[r²SCAN] Hf₂IrGa₈ (space group P4/mmm, No. 123), hydrogen interstitial (Hᵢ): change in cell volume induced by one extra hydrogen atom = 3.8 Å³, difference in total cell magnetic moment (with minus without one interstitial H atom) = 0.00 Bohr magnetons
[r²SCAN] BeCN₂ (space group Pna2₁, No. 33), hydrogen interstitial (Hᵢ): change in cell volume induced by one extra hydrogen atom = 6.7 Å³, difference in total cell magnetic moment (with minus without one interstitial H atom) = 1 Bohr magnetons